| Compound | Theory | Remark | Work of separation [J m⁻²] |
|---|---|---|---|
| Fm-3m Ag(111) on R-3m Sr3V2O8(0001) | r2SCAN+rVV10 | this method failed a lab check: work of separation | 0.555 |